{"compound": "amorphous InGaZnO4", "system": "Zn atom (bonded to 5 O; 2.60 Å from the defect) at interstitial H (charge +1; as a hydroxyl; nearest metals Ga at 2.3 Å, Ga at 2.4 Å, Zn at 2.6 Å, Zn at 2.6 Å and Ga at 2.9 Å)", "method": "LAK on r2SCAN geometries", "remark": "such values missed their lab check; a learned potential made the glass", "⁶⁷Zn NQCC (C_Q) [MHz]": -29.9}
{"compound": "amorphous ternary oxide containing indium and zinc in a mole ratio of 1 to 3", "system": "Zn atom (bonded to 4 O at 1.93 to 1.98 Å) (the lower in coupling of 2 such), quenched, defect-free, sample ID 2", "method": "r2SCAN with semicore states", "remark": "such values missed their lab check; a learned potential made the glass", "⁶⁷Zn NQCC (C_Q) [MHz]": -12.3}